Computed values

At the RPBE//rev-vdW-DF2 level, the reaction O3* → O2* + O* on Ru(10-15) precovered with 2.4 Me-amd per nm² (1.69 nm² cell, Me-amd: N,N'-dimethylacetamidinate) (remark: an adsorbed state may be short-lived; it may split as it lands; no saddle, as the path falls straight to the products; a reactant or product has no intact minimum) shows a maximum of the proposed path's energy profile (separately adsorbed products set to zero) of 2.33 eV.